DFT results

r2SCAN meta-GGA gives an excess carbon atom in a-W₄N (in one cell, at the highest saddle of the easiest endless path, with nearby atoms W 2.01, W 2.07, W 2.24, W 2.24, W 2.54 Å away, without zero-point energy) (remark: not checked against measurements; a cell of the glass isn't fully settled; the settled glass's own saddles weren't calculated, which makes the barrier unsure; for H in metallic glasses such barriers are mostly above the measured ones; a learned potential made the glass) a solution energy plus diffusion barrier per atom, from diamond of 1.08 eV and a diffusion energy barrier of 1.82 eV.
r2SCAN meta-GGA predicts that an excess helium atom in a-Ru₅₀Ta₅₀ (single cell, highest saddle of the easiest percolating path, local environment Ta(1.97), Ta(2.08), Ta(2.09), Ta(2.52) Å, no ZPE) (remark: not checked against measurements; for H in metallic glasses such barriers are mostly above the measured ones; a learned potential made the glass) has a permeation activation energy per atom relative to He gas of 4.15 eV.
RPBE on rescaled r2SCAN geometries predicts that an excess carbon atom in a-TaC (one amorphous cell, bottleneck saddle of the minimum-barrier percolation path, C 1.46 Å, Ta 2.01 Å, Ta 2.04 Å, Ta 2.11 Å nearby, zero-point energy excluded) (remark: not checked against measurements; a cell of the glass isn't fully settled; the settled glass's own saddles weren't calculated, which makes the barrier unsure; the chain of hops may not join up in DFT; exchange with the host's own atoms wasn't searched, and may be easier; for H in metallic glasses such barriers are mostly above the measured ones; a learned potential made the glass) has a solution energy plus diffusion barrier per atom, from diamond of 2.63 eV.
r2SCAN meta-GGA gives an excess bromine atom in a-Ti₃₅Si₂₂N₄₃ (in one cell, at the highest saddle of the easiest endless path, with nearby atoms Ti 2.40, Ti 2.42, Ti 2.44, N 2.57, Ti 2.59, N 2.71, Ti 2.74 Å away, without zero-point energy) (remark: not checked against measurements; a saddle's energy may be too low, if the glass itself settled; for H in metallic glasses such barriers are mostly above the measured ones; a learned potential made the glass) an overall activation barrier per atom for permeation from Br₂ in the gas phase of 4.62 eV.
RPBE on rescaled r2SCAN geometries predicts that an excess oxygen atom in a-NbN (in one cell, at the highest saddle of the easiest endless path, with nearby atoms Nb 2.16, Nb 2.19, Nb 2.23, N 2.42, Nb 2.51, Nb 2.62, Nb 2.70 Å away, without zero-point energy) (remark: not checked against measurements; for H in metallic glasses such barriers are mostly above the measured ones; a learned potential made the glass) has an activation energy for permeation per atom relative to triplet O₂ gas of -0.91 eV and a diffusion energy barrier of 2.52 eV.
PBEsol on rescaled r2SCAN geometries predicts that an excess hydrogen atom in a-Ta₄N (zero-point energy omitted, average of the model structures) (remark: not checked against measurements; for H in metallic glasses such barriers are mostly above the measured ones; a learned potential made the glass) has an overall activation barrier per atom for permeation from H₂ in the gas phase of 0.00 eV and a diffusion energy barrier of 0.67 eV.
PBEsol on rescaled r2SCAN geometries gives an excess chlorine atom in a-TiN (zero-point energy omitted, average of the model structures) (remark: not checked against measurements; one hop may have a higher saddle; an unconverged hop may be higher; the chain of hops may not join up in DFT; for H in metallic glasses such barriers are mostly above the measured ones; a learned potential made the glass) an overall activation barrier per atom for permeation from Cl₂ in the gas phase of 2.15 eV.
r2SCAN meta-GGA predicts that an excess chlorine atom in a-W₆₄B₂₀N₁₆ (in one cell, at the highest saddle of the easiest endless path, with nearby atoms W 2.22, W 2.27, W 2.31, W 2.44, N 2.53, N 2.55, W 2.57 Å away, without zero-point energy) (remark: not checked against measurements; an unconverged hop may be higher; for H in metallic glasses such barriers are mostly above the measured ones; a learned potential made the glass) has an overall activation barrier per atom for permeation from Cl₂ in the gas phase of 5.74 eV.
PBEsol on rescaled r2SCAN geometries predicts that an excess oxygen atom in a-TiB₂ (zero-point energy omitted, average of the model structures) (remark: not checked against measurements; the glass itself settled at a saddle, which makes this unsure; an unconverged hop may be higher; a lower path may have been missed; for H in metallic glasses such barriers are mostly above the measured ones; a learned potential made the glass) has an activation energy for permeation per atom relative to triplet O₂ gas of -0.29 eV.
RPBE on rescaled r2SCAN geometries predicts that an excess carbon atom in a-TiN (one supercell, saddle-point configuration of the least-barrier path connecting periodic images, distances to N 1.44 Å and to Ti 2.00, 2.08, 2.24, 2.26, 2.35 Å, classical (no ZPE)) (remark: not checked against measurements; for H in metallic glasses such barriers are mostly above the measured ones; a learned potential made the glass) has a solution energy plus diffusion barrier per atom, from diamond of 3.05 eV.
RPBE on rescaled r2SCAN geometries predicts that an extra S atom in amorphous Ti42Si8N50 (in one cell, at the highest saddle of the easiest endless path, with nearby atoms N 2.07, Si 2.14, Ti 2.29, Ti 2.55 Å away, without zero-point energy) (remark: not checked against measurements; a cell of the glass isn't fully settled; the settled glass's own saddles weren't calculated, which makes the barrier unsure; for H in metallic glasses such barriers are mostly above the measured ones; a learned potential made the glass) has an activation energy for permeation per atom relative to triplet S₂ gas of 0.75 eV.
r2SCAN meta-GGA gives an excess helium atom in a-TiN (zero-point energy omitted, average of the model structures) (remark: not checked against measurements; for H in metallic glasses such barriers are mostly above the measured ones; a learned potential made the glass) a permeation activation energy per atom relative to He gas of 3.05 eV and a diffusion energy barrier of 2.16 eV.
r2SCAN meta-GGA gives an extra F atom in amorphous W2C (mean over cells, without zero-point energy) (remark: not checked against measurements; the search's rougher settings may have chosen the wrong site or path; the chain of hops may not join up in DFT; an unconverged hop may be higher; for H in metallic glasses such barriers are mostly above the measured ones; a learned potential made the glass) an overall activation barrier per atom for permeation from F₂ in the gas phase of 0.72 eV.
RPBE on rescaled r2SCAN geometries predicts that an extra C atom in amorphous Ti47N33O20 (in one cell, at the highest saddle of the easiest endless path, with nearby atoms N 1.38, Ti 1.97, Ti 1.98, Ti 2.02 Å away, without zero-point energy) (remark: not checked against measurements; an unconverged hop may be higher; for H in metallic glasses such barriers are mostly above the measured ones; a learned potential made the glass) has a solution energy plus diffusion barrier per atom, from diamond of 2.97 eV.
r2SCAN meta-GGA predicts that an excess nitrogen atom in a-Ru₇₀Ta₃₀ (in one cell, at the highest saddle of the easiest endless path, with nearby atoms Ru 1.94, Ru 2.00, Ru 2.00, Ta 2.27, Ta 2.46, Ta 2.60 Å away, without zero-point energy) (remark: not checked against measurements; for H in metallic glasses such barriers are mostly above the measured ones; a learned potential made the glass) has an overall activation barrier per atom for permeation from N₂ in the gas phase of 0.65 eV and a diffusion energy barrier of 1.82 eV.
r2SCAN meta-GGA gives an excess sulfur atom in a-TaN (one amorphous cell, bottleneck saddle of the minimum-barrier percolation path, N 1.61 Å, Ta 2.33 Å, Ta 2.34 Å, Ta 2.80 Å nearby, zero-point energy excluded) (remark: not checked against measurements; the glass itself settled at a saddle, which makes this unsure; one hop may have a higher saddle; for H in metallic glasses such barriers are mostly above the measured ones; a learned potential made the glass) an activation energy for permeation per atom relative to triplet S₂ gas of 3.69 eV.
r2SCAN meta-GGA gives an excess fluorine atom in a-Ta₃₆Si₁₄N₅₀ (zero-point energy omitted, average of the model structures) (remark: not checked against measurements; a cell of the glass isn't fully settled; the settled glass's own saddles weren't calculated, which makes the barrier unsure; for H in metallic glasses such barriers are mostly above the measured ones; a learned potential made the glass) an overall activation barrier per atom for permeation from F₂ in the gas phase of -1.36 eV.
r2SCAN meta-GGA gives an excess helium atom in a-WSi₂ (one amorphous cell, bottleneck saddle of the minimum-barrier percolation path, Si 1.68 Å, Si 2.10 Å, W 2.92 Å nearby, zero-point energy excluded) (remark: not checked against measurements; for H in metallic glasses such barriers are mostly above the measured ones; a learned potential made the glass) a permeation activation energy per atom relative to He gas of 3.85 eV and a diffusion energy barrier of 2.57 eV.
PBEsol on rescaled r2SCAN geometries gives an excess sulfur atom in a-WSi₂ (one amorphous cell, bottleneck saddle of the minimum-barrier percolation path, Si 2.11 Å, Si 2.13 Å, W 2.31 Å nearby, zero-point energy excluded) (remark: not checked against measurements; for H in metallic glasses such barriers are mostly above the measured ones; a learned potential made the glass) an activation energy for permeation per atom relative to triplet S₂ gas of 2.07 eV.
RPBE on rescaled r2SCAN geometries gives an extra Cl atom in amorphous W4N (in one cell, at the highest saddle of the easiest endless path, with nearby atoms W 2.29, W 2.33, W 2.37, N 2.58, W 2.58, W 2.83, W 2.90 Å away, without zero-point energy) (remark: not checked against measurements; for H in metallic glasses such barriers are mostly above the measured ones; a learned potential made the glass) an overall activation barrier per atom for permeation from Cl₂ in the gas phase of 3.58 eV and a diffusion energy barrier of 2.65 eV.
PBEsol on rescaled r2SCAN geometries gives an excess oxygen atom in a-Ti₃₈B₂₅N₃₇ (single cell, highest saddle of the easiest percolating path, neighbours B 1.39, Ti 1.92, Ti 1.99 Å, no ZPE) (remark: not checked against measurements; a cell of the glass isn't fully settled; the settled glass's own saddles weren't calculated, which makes the barrier unsure; for H in metallic glasses such barriers are mostly above the measured ones; a learned potential made the glass) an activation energy for permeation per atom relative to triplet O₂ gas of -2.05 eV and a diffusion energy barrier of 2.47 eV.
r2SCAN meta-GGA gives an excess carbon atom in a-Ta₅₀C₂₅N₂₅ (one amorphous cell, bottleneck saddle of the minimum-barrier percolation path, C 1.48 Å, Ta 2.05 Å, Ta 2.08 Å, Ta 2.15 Å nearby, zero-point energy excluded) (remark: not checked against measurements; one hop may have a higher saddle; exchange with the host's own atoms wasn't searched, and may be easier; for H in metallic glasses such barriers are mostly above the measured ones; a learned potential made the glass) a solution energy plus diffusion barrier per atom, from diamond of 2.84 eV and a diffusion energy barrier of 3.33 eV.
RPBE on rescaled r2SCAN geometries predicts that an excess nitrogen atom in a-W₃₆Si₁₄N₅₀ (single cell, highest saddle of the easiest percolating path, local environment W(1.86), W(1.99), W(2.10), W(2.23) Å, no ZPE) (remark: not checked against measurements; one hop may have a higher saddle; exchange with the host's own atoms wasn't searched, and may be easier; for H in metallic glasses such barriers are mostly above the measured ones; a learned potential made the glass) has an overall activation barrier per atom for permeation from N₂ in the gas phase of 1.76 eV and a diffusion energy barrier of 2.62 eV.
RPBE on rescaled r2SCAN geometries gives an excess oxygen atom in a-ZrB₂ (single cell, highest saddle of the easiest percolating path, neighbours B 1.43, Zr 2.06, Zr 2.08 Å, no ZPE) (remark: not checked against measurements; for H in metallic glasses such barriers are mostly above the measured ones; a learned potential made the glass) an activation energy for permeation per atom relative to triplet O₂ gas of -1.22 eV and a diffusion energy barrier of 2.34 eV.